interstitial H at the In0.5Ga0.5As/InP(001) interface, incorporated dose: 1.43x10^14 at/cm2
functional: hybrid DFT (HSE06)
impurity segregation energy (interface minus bulk InP): 0.00 eV
impurity segregation energy (interface minus bulk In0.5Ga0.5As): 0.04 eV
partition energy in In0.5Ga0.5As relative to InP: -0.03 eV

carbon impurity on the Si site at a graded Si(001)/SiO2 interface, incorporated dose: 0.42x10^14 at/cm2
functional: DFT (r2SCAN)
remark: an idealized interface; this method failed its lab check
ΔE_seg (bulk Si → interface): -0.70 eV
upward shift of the SiO2 band edges relative to silicon caused by the dopant: -0.02 eV

Tl_Ge or Tl_Si at the Si0.5Ge0.5/Ge(001) heterointerface, incorporated dose: 1.55x10^14 at/cm2
functional: DFT (r2SCAN)
remark: the alloy is an ordered stand-in
ΔE_seg (bulk Ge → interface): 0.02 eV
impurity segregation energy (interface minus bulk Si0.5Ge0.5): -0.20 eV
energy to move the dopant from the germanium interior to the Si0.5Ge0.5 interior: 0.22 eV

La_W substitutional defect at the interface between WSi2(110) and Si(001), incorporated dose: 1.12x10^14 at/cm2
functional: hybrid DFT (HSE06)
remark: another sort of site lies lower; an idealized interface; the same calculation in r2SCAN failed its lab check
impurity segregation energy (interface minus bulk WSi2): -5.76 eV
change in n-type Schottky barrier height (doped − undoped): -0.22 eV

Mg in place of Ga or In at the interface of In0.5Ga0.5As on InP(001), 1.43×10¹⁴ per cm²
functional: DFT (r2SCAN)
impurity segregation energy (interface minus bulk InP): -0.13 eV
impurity segregation energy (interface minus bulk In0.5Ga0.5As): 0.07 eV
partition energy in In0.5Ga0.5As relative to InP: -0.20 eV

Sb-for-N substitution at the Pt/GaN interface, Pt(311) on GaN(10-10), incorporated dose: 0.67x10^14 at/cm2
functional: DFT (r2SCAN)
remark: a nearly equal site gives another shift; an idealized interface; this method failed its lab check on Si and Ge
impurity segregation energy (interface minus bulk GaN): -6.30 eV
change in n-type Schottky barrier height (doped − undoped): -0.36 eV

interfacial Sn occupying Ga or In lattice sites in the In0.5Ga0.5P/GaAs(001) heterostructure, incorporated dose: 1.56x10^14 at/cm2
functional: DFT (r2SCAN)
impurity segregation energy (interface minus bulk GaAs): -0.07 eV
impurity segregation energy (interface minus bulk In0.5Ga0.5P): -0.09 eV
partition energy in In0.5Ga0.5P relative to GaAs: 0.02 eV

aluminum impurity on the Si site at a graded Si(111)/SiO2 interface, incorporated dose: 0.65x10^14 at/cm2
functional: DFT (r2SCAN)
remark: a nearly equal site gives another shift; an idealized interface; this method failed its lab check
ΔE_seg (bulk Si → interface): -1.27 eV
upward shift of the SiO2 band edges relative to silicon caused by the dopant: 0.61 eV

Ga_Si at the SiO2/Si(001) interface, interface model with a dimer, incorporated dose: 0.42x10^14 at/cm2
functional: DFT (r2SCAN)
remark: a nearly equal site gives another shift; an idealized interface; this method failed its lab check
ΔE_seg (bulk Si → interface): -0.06 eV

arsenic impurity on the Si site at a graded Si(111)/SiO2 interface, incorporated dose: 1.95x10^14 at/cm2
functional: DFT (r2SCAN)
remark: a nearly equal site gives another shift; an idealized interface; this method failed its lab check
ΔE_seg (bulk Si → interface): -0.01 eV

interstitial copper impurity at the film-substrate interface of Si0.75Ge0.25 on Si(110), incorporated dose: 0.6x10^14 at/cm2
functional: DFT (r2SCAN)
remark: the alloy is an ordered stand-in
ΔE_seg (bulk Si → interface): -0.02 eV
impurity segregation energy (interface minus bulk Si0.75Ge0.25): -0.08 eV

Si0.75Ge0.25/Si(001) heterojunction with Al on an interfacial Ge or Si site, incorporated dose: 1.69x10^14 at/cm2
functional: DFT (r2SCAN)
remark: the alloy is an ordered stand-in
ΔE_seg (bulk Si → interface): -0.18 eV
impurity segregation energy (interface minus bulk Si0.75Ge0.25): 0.04 eV
energy to move the dopant from the silicon interior to the Si0.75Ge0.25 interior: -0.22 eV

Er3Si5(0001)/Si(111) contact with Ga dopant atoms on interfacial Si sites, incorporated dose: 0.65x10^14 at/cm2
functional: DFT (r2SCAN)
remark: a nearly equal site gives another shift; the reference site may not be converged; an idealized interface; this method failed its lab check
ΔE_seg (bulk Si → interface): -0.74 eV
impurity segregation energy (interface minus bulk Er3Si5): 0.04 eV

Al_Ge at the GaAs/Ge(110) heterointerface, incorporated dose: 1.46x10^14 at/cm2
functional: hybrid DFT (HSE06)
ΔE_seg (bulk Ge → interface): -0.21 eV

Si/Si0.75Ge0.25(001) heterostructure with B replacing an interfacial Ge or Si atom, incorporated dose: 1.66x10^14 at/cm2
functional: DFT (r2SCAN)
remark: the alloy is an ordered stand-in
impurity segregation energy (interface minus bulk Si0.75Ge0.25): -0.01 eV
ΔE_seg (bulk Si → interface): -0.09 eV
partitioning energy (bulk Si minus bulk Si0.75Ge0.25): 0.09 eV

NiGe(010)/Ge(001) contact with Si dopant atoms on interfacial Ge sites, incorporated dose: 1.55x10^14 at/cm2
functional: DFT (r2SCAN)
remark: an idealized interface; this method failed its lab check
ΔE_seg (bulk Ge → interface): -0.39 eV
impurity segregation energy (interface minus bulk NiGe): -0.01 eV
energy to move the dopant from the germanium interior to the NiGe interior: -0.38 eV